DFT results

At the RPBE//r2SCAN+rVV10 level, the reaction Hf(NMe2)4 → C8H23HfN4* + H* (by C-H scission; Hf(NMe2)4 = tetrakis(dimethylamido)hafnium) on bare ruthenium(0001) (in-plane cell area 1.01 nm²) (remark: not checked against measurements) shows an E(adsorbed products) − E(separated reactants) of 0.05 eV. According to optB88-vdW//r2SCAN+rVV10, the reaction Hf(NMe2)4 → Hf(NMe2)3* + NMe2* (Hf(NMe2)4 = tetrakis(dimethylamido)hafnium) on Mo(110) with a (2×1) overlayer of 0.5 ML O in threefold hollow sites (in-plane cell area 1.12 nm²) (remark: not checked against measurements) has an E(adsorbed products) − E(separated reactants) of -3.15 eV.